Calculated properties

compound & system & method & closest bonding distance of adsorbate C to surface Ge [Å] & largest change in carbon-hydrogen bond length on adsorption [Å] & largest Δd(C-C) on adsorption [Å] & largest change in ruthenium-carbon bond length on adsorption [Å] \\
\hline
RuCp2 adsorbed on bare rutile GeO2(110) & 0.93 intact molecules per nm² & r²SCAN+rVV10 & 2.07 & 0.121 & 0.049 & 0.045 \\